Al4AsGaSb4 [Imm2, orthorhombic], (100) surface plane, 4.3 Å film by PBEsol -> ionization potential 5.20 eV
CdHgS2 [I-42d, tetragonal], (110) surface plane, 6.2 Å film by PBEsol -> ionization potential 5.70 eV
CoNaNi2O6 [C2/m, monoclinic], (010) surface plane, 12.5 Å film by r²SCAN+rVV10 -> ionization potential 6.02 eV
Hg2MgSeTe2 [Cm, monoclinic], (010) surface plane, 6.8 Å film by r²SCAN -> ionization potential 5.52 eV
Pb3Se2Te [P2/m, monoclinic], (110) surface plane, 3.8 Å film by HSE06 -> ionization potential 4.54 eV
AgSe2Y [P-42_1m, tetragonal], (100) surface plane, 13.2 Å film by PBEsol -> ionization potential 5.86 eV
Cd3STe3Zn [R3m, rhombohedral], (11-20) surface plane, 6.6 Å film by HSE06 -> ionization potential 5.88 eV
MgNiO3 [R-3, rhombohedral], (0001) surface plane, 18.0 Å film by PBEsol -> ionization potential 7.12 eV